When nitrogen on the carbon sublattice at the C core of a basal 90° Shockley partial in carborundum (SiC) (P6_3mc, #186) (4H polytype, Burgers vector 1/3⟨1-100⟩, line along ⟨11-20⟩, glide plane (0001), core structure: glide set, with the single-period reconstruction, one defect per 12.3 Å of line) is calculated with HSE06 on r2SCAN geometries (remark: the same calculation in r2SCAN missed its lab check in Si; the clean core has a lower form, which was corrected for), the dislocation binding energy for a Fermi level 0.51 eV above the valence band maximum, positive if attractive is 0.55 eV and the dislocation binding energy for a Fermi level 2.61 eV above the valence band maximum, positive if attractive is 2.28 eV.

When interstitial Be at the full screw dislocation core in elemental silicon (Si) (Fd-3m, #227) (Burgers vector 1/2⟨110⟩, line along ⟨110⟩, core structure: glide set, reconstructed with a double period, one defect per 15.4 Å of line) is calculated with HSE06 on r2SCAN geometries (remark: the same calculation in r2SCAN missed its lab check; the clean core has a lower form, which was corrected for), the dislocation binding energy with the Fermi level at the middle of the band gap, positive if attractive, defect charge +1 in the bulk and 0 at the dislocation core is 0.98 eV, the defect–dislocation binding energy for q = +1, positive for attraction is 0.83 eV and the defect–dislocation binding energy for q = 0, positive for attraction is 1.30 eV.

We ran HSE06 on r2SCAN geometries on Ge_Ga substitutional defect at a 30° Shockley partial with As core in gallium monoarsenide (GaAs) (F-43m, #216) (Burgers vector 1/6⟨112⟩, line along ⟨110⟩, glide plane (111), core structure: glide set, with its core atoms paired along the line, one defect per 16.0 Å of line) (remark: the same calculation in r2SCAN missed its lab check in Si; only the best place tried, as it's hardly bound or is repelled; includes the potential of a charged line, which depends on the cell) and found that its defect–dislocation binding energy for q = +1, positive for attraction is 0.02 eV.

We ran DFT (r2SCAN) on interstitial Li at the perfect screw dislocation in InP (F-43m) (Burgers vector 1/2⟨110⟩, line along ⟨110⟩, core structure: glide set, reconstructed with a double period, one defect per 16.7 Å of line) (remark: this method missed its lab check in Si) and found that its dislocation binding energy for a Fermi level 0.25 eV above the valence band maximum, positive if attractive is 0.28 eV and its dislocation binding energy for a Fermi level 0.93 eV above the valence band maximum, positive if attractive is 0.52 eV.

We ran HSE06 on r2SCAN geometries on Y_Ga at the perfect basal screw dislocation in gallium mononitride (GaN) (P6_3mc, #186) (Burgers vector 1/3⟨11-20⟩, line along ⟨11-20⟩, core structure: shuffle set, in the middle of a six-membered ring, one defect per 12.7 Å of line) (remark: the same calculation in r2SCAN missed its lab check in Si) and found that its defect–dislocation binding energy for q = 0, positive for attraction is 1.72 eV.

We ran HSE06 on r2SCAN geometries on aluminum impurity on a carbon site at a pure-edge Lomer dislocation in carbon (C) (Fd-3m, #227) (Burgers vector 1/2⟨110⟩, line along ⟨110⟩, glide plane (001), core structure: 5/7 ring, one defect per 10.1 Å of line) (remark: the same calculation in r2SCAN missed its lab check in Si; the crystal between the cell's cores is strongly sheared) and found that its defect–dislocation binding energy for q = -1, positive for attraction is 6.09 eV and its defect–dislocation binding energy for q = 0, positive for attraction is 6.19 eV.

We ran HSE06 on r2SCAN geometries on P_B substitutional defect at a 30° Shockley partial with B core in boron monophosphide (BP) (F-43m, #216) (Burgers vector 1/6⟨112⟩, line along ⟨110⟩, glide plane (111), core structure: glide set, with its core atoms paired along the line, one defect per 12.8 Å of line) (remark: the same calculation in r2SCAN missed its lab check in Si) and found that its defect–dislocation binding energy for q = 0, positive for attraction is 1.69 eV.

We ran DFT (r2SCAN) on B on Ga's site at the Sb core of the 30° Shockley partial in GaSb (F-43m) (Burgers vector 1/6⟨112⟩, line along ⟨110⟩, glide plane (111), core structure: glide set, with its core atoms paired along the line, one defect per 17.3 Å of line) (remark: this method missed its lab check in Si) and found that its dislocation binding energy for a Fermi level 0.09 eV above the valence band maximum, positive if attractive is 0.25 eV and its dislocation binding energy for a Fermi level 0.36 eV above the valence band maximum, positive if attractive is 0.25 eV.

When substitutional Ag on the Ge site at the 30° Shockley partial dislocation in germanium (Ge) (Fd-3m, #227) (Burgers vector 1/6⟨112⟩, line along ⟨110⟩, glide plane (111), core structure: glide set, with its core atoms paired along the line, one defect per 16.1 Å of line) is calculated with DFT (r2SCAN) (remark: this method missed its lab check in Si), the dislocation binding energy for a Fermi level 0.09 eV above the valence band maximum, positive if attractive is 1.26 eV and the dislocation binding energy for a Fermi level 0.23 eV above the valence band maximum, positive if attractive is 1.30 eV.

When interstitial beryllium at an a-type threading edge dislocation (TED) in aluminium nitride (AlN) (P6_3mc, #186) (Burgers vector 1/3⟨11-20⟩, line along [0001], glide plane (1-100), core structure: 4 ring, one defect per 10.0 Å of line) is calculated with dielectric-dependent r2SCAN hybrid on r2SCAN geometries (remark: the same calculation in r2SCAN missed its lab check in Si; the clean core has a lower form, which was corrected for), the dislocation binding energy with the Fermi level at the middle of the band gap, positive if attractive, defect charge +2 in the bulk and 0 at the dislocation core is 4.26 eV.